crystal & symmetry & system & functional & remark & formation energy [eV] \\
\hline
Cs$_2$LiIrC$_6$N$_6$ & #225 & neutral Cs vacancy (V$_{Cs}$), 32 atoms per supercell, pure elements as reference & MACE-MPA-0 (machine-learned potential) & - & 3.55 \\
Ta$_2$WMoN$_4$ & #187 & neutral antisite Ta on the W sublattice (Ta$_{W}$), 32 atoms per supercell, pure elements as reference & DFT (LDA) & doubtful: it includes the strain energy of another functional's geometry & -2.16 \\
NaPt$_3$B & #191 & neutral Na vacancy (V$_{Na}$) (14-fold site), 30 atoms per supercell, pure elements as reference & DFT-r2SCAN & - & 1.65 \\
Mo$_2$SeTe$_3$ & #156 & neutral Mo vacancy (V$_{Mo}$) (site 1 of 4), 36 atoms per supercell, pure elements as reference & rVV10 & - & 2.94 \\
ScAl$_3$C$_3$ & #194 & neutral interstitial H atom (H$_{i}$), 56 atoms per supercell, pure elements as reference & DFT-PBE & - & 0.58 \\
Li$_2$AgSn & #225 & neutral antisite Ag on the Sn sublattice (Ag$_{Sn}$), 32 atoms per supercell, pure elements as reference & DFT-PBEsol & - & 0.38 \\
TiCrC2 & R-3m & neutral Ti vacancy, 28-atom cell, from the pure elements & DFT-PBEsol & - & 5.70 \\
ZrSnS2Se2 & P3m1 & neutral Zr-on-Sn antisite, 24-atom cell, from the pure elements & DFT (LDA) & doubtful: it includes the strain energy of another functional's geometry & -2.90 \\
WVS2Se2 & P3m1, trigonal & neutral sulfur-on-vanadium antisite, relative to the pure elements, supercell of 24 atoms & DFT-PBE & doubtful: it includes the strain energy of another functional's geometry & 4.97 \\
CdZnTe2 & P-4m2 & neutral Zn-on-Te antisite, 32-atom cell, from the pure elements & DFT-PBE & doubtful: it includes the strain energy of another functional's geometry & 2.74 \\
LiNiOS & #156 & neutral O vacancy (V$_{O}$), 36 atoms per supercell, pure elements as reference & DFT-PBEsol & - & 2.19 \\
Sn$_2$GeSi$_3$N$_8$ & #6 & neutral antisite Si on the Sn sublattice (Si$_{Sn}$) (site 2 of 2), 28 atoms per supercell, pure elements as reference & SevenNet-l3i5 (machine-learned potential) & - & -3.58 \\